Calculated properties

Task: estimate the r2SCAN+rVV10 result for Bi2HfO2(O2)Se (Pc).
Answer: magnetic moment 0.0 μB/atom

Task: estimate the PBE result for Dy3Tl5 (Cmcm, #63) (remark: 4f moments left out).
Answer: magnetic moment 0.0 μB/atom

Task: estimate the r2SCAN result for KB2H7 (Pnn2, #34).
Answer: magnetic moment 0.0 μB/atom

Q: What does PBE give for RbAuI2 (R-3m, #166)?
A: The magnetic moment is 0.0 μB/atom.

Task: estimate the r2SCAN+rVV10 result for Rb3CrI5Cl (Amm2, #38).
Answer: magnetic moment 0.0 μB/atom

Q: What does r2SCAN give for Cu3Mo2O9 (Pnma)?
A: The magnetic moment is 0.0 μB/atom.

Q: What does PBE give for CsBa2TaNb2O8S2 (P4/mmm, #123)?
A: The magnetic moment is 0.0 μB/atom.

Q: What does r2SCAN give for CsCl-type ScAs?
A: The magnetic moment is 0.0 μB/atom.